Calculated properties

1. electron-impact cracking of NiHBr gas to NiBr⁺ + H + 2e⁻: CCSD(T)//ωB97X-D3(BJ) (remark: not checked against measurements; a ground state's spin is unsure) thermochemical threshold energy at 0 K 11.37 eV
2. the gas-phase dissociative electron attachment e⁻ + Co(OAc) → Co + OAc⁻: B2GP-PLYP-D3(BJ)//ωB97X-D3(BJ) (remark: not checked against measurements; spin-contaminated; an electronic state is unsure) thermochemical threshold energy at 0 K 0.13 eV
3. gas-phase dissociative ionization e⁻ + Ga(tBu) → Ga + tBu⁺ + 2 e⁻: PBE0-D3(BJ)//ωB97X-D3(BJ) (remark: not checked against measurements) thermochemical threshold energy at 0 K 8.78 eV
4. the gas-phase dissociative ionization e⁻ + TeH(NHMe) → Te(NHMe) + H⁺ + 2 e⁻: ωB97M-V//ωB97X-D3(BJ) (remark: not checked against measurements) thermochemical threshold energy at 0 K 15.99 eV
5. ionizing electron–BH3(NH3) collision in the gas phase that yields the BH3 cation, a neutral NH3 fragment and 2 free electrons: CCSD(T)//ωB97X-D3(BJ) (remark: not checked against measurements) thermochemical threshold energy at 0 K 13.11 eV
6. the gas-phase dissociative electron attachment e⁻ + SiH2(NCMe) → SiH(NCMe)⁻ + H, NCMe: acetonitrile: PBE0-D3(BJ)//ωB97X-D3(BJ) (remark: not checked against measurements) thermochemical threshold energy at 0 K 1.86 eV
7. the gas-phase dissociative electron attachment e⁻ + AlCl2(dmp) → AlCl2⁻ + dmp, dmp: 3-dimethylaminopropyl: r2SCAN-D4//ωB97X-D3(BJ) (remark: not checked against measurements) thermochemical threshold energy at 0 K 2.35 eV
8. dissociative ionization of gaseous GeClBr3 into GeClBr2 + Br⁺ + 2 e⁻ by electron impact: r2SCAN-D4//ωB97X-D3(BJ) (remark: not checked against measurements) thermochemical threshold energy at 0 K 14.84 eV
9. gas-phase dissociative electron attachment e⁻ + Si(NMe2)3(OEt) → Si(NMe2)2(OEt)⁻ + NMe2: PBE0-D3(BJ)//ωB97X-D3(BJ) (remark: not checked against measurements) thermochemical threshold energy at 0 K 3.03 eV
10. reaction WF2(NH2)(g) + e⁻ → WF2(g) + NH2⁺(g) + 2e⁻: CCSD(T)//ωB97X-D3(BJ) (remark: not checked against measurements; a ground state's spin is unsure) thermochemical threshold energy at 0 K 14.92 eV
11. dissociative (e,2e) reaction of gas-phase RhO leading to O⁺ and atomic Rh: PBE0-D3(BJ)//ωB97X-D3(BJ) (remark: not checked against measurements; a ground state's spin is unsure; an atom's spin-orbit lowering may be too small) thermochemical threshold energy at 0 K 17.79 eV
12. electron-induced heterolytic cleavage SeBr3 → SeBr2⁺ + Br⁻ in the gas phase: PBE0-D3(BJ)//ωB97X-D3(BJ) (remark: not checked against measurements) thermochemical threshold energy at 0 K 6.49 eV
13. electron-impact cracking of (COF)2 gas to OCFCO⁺ + F + 2e⁻, parent molecule: oxalyl fluoride: r2SCAN-D4//ωB97X-D3(BJ) thermochemical threshold energy at 0 K 13.83 eV
14. dissociative electron capture by gaseous GeH(OH)2 to give Ge(OH)2 + H⁻: B2GP-PLYP-D3(BJ)//ωB97X-D3(BJ) (remark: not checked against measurements) thermochemical threshold energy at 0 K 0.51 eV
15. dissociative ionization of gaseous SnCl3Br into SnCl2Br + Cl⁺ + 2 e⁻ by electron impact: B2GP-PLYP-D3(BJ)//ωB97X-D3(BJ) (remark: not checked against measurements) thermochemical threshold energy at 0 K 16.35 eV
16. gas-phase ion-pair formation e⁻ + TiCl3(OSiMe3) → TiCl3⁻ + OSiMe3⁺ (rearranged) + e⁻: ωB97M-V//ωB97X-D3(BJ) (remark: not checked against measurements; far from the other functionals) thermochemical threshold energy at 0 K 8.39 eV
17. electron-impact cracking of MnOF gas to MnO⁺ + F + 2e⁻: PBE0-D3(BJ)//ωB97X-D3(BJ) (remark: not checked against measurements) thermochemical threshold energy at 0 K 13.35 eV
18. dissociative electron attachment to gas-phase GaHFCl yielding GaHCl⁻ + F: r2SCAN-D4//ωB97X-D3(BJ) (remark: not checked against measurements) thermochemical threshold energy at 0 K 3.53 eV
19. gas-phase dissociative electron attachment e⁻ + IrCp(thf) → Ir(thf) + Cp⁻, thf: tetrahydrofuran: r2SCAN-D4//ωB97X-D3(BJ) (remark: not checked against measurements; includes a large, rough spin-orbit shift; a ground state's spin is unsure) thermochemical threshold energy at 0 K 1.84 eV
20. electron-induced heterolytic cleavage NbF5(AsH3) → NbF4(AsH3)⁺ + F⁻ in the gas phase: r2SCAN-D4//ωB97X-D3(BJ) (remark: not checked against measurements) thermochemical threshold energy at 0 K 9.40 eV
21. gas-phase ion-pair formation e⁻ + SiH2(py) → SiH(py)⁺ + H⁻ + e⁻, py: pyridine: CCSD(T)//ωB97X-D3(BJ) (remark: not checked against measurements) thermochemical threshold energy at 0 K 8.25 eV
22. gas-phase dissociative ionization e⁻ + BCl2(OPh) → BCl(OPh)⁺ + Cl + 2 e⁻: B2GP-PLYP-D3(BJ)//ωB97X-D3(BJ) (remark: not checked against measurements) thermochemical threshold energy at 0 K 11.55 eV
23. gas-phase ion-pair formation e⁻ + APTES → CH3CH2OSi(OCH2CH3)CH2CH2CH2NH2⁺ (rearranged) + OEt⁻ + e⁻, parent molecule: (3-aminopropyl)triethoxysilane: PBE0-D3(BJ)//ωB97X-D3(BJ) (remark: not checked against measurements) thermochemical threshold energy at 0 K 7.10 eV
24. Pt⁺ + O⁻ ion-pair channel in gas-phase electron–PtO collisions: ωB97M-V//ωB97X-D3(BJ) (remark: not checked against measurements; unsure, as CCSD(T) disagrees; includes a large, rough spin-orbit shift) thermochemical threshold energy at 0 K 10.87 eV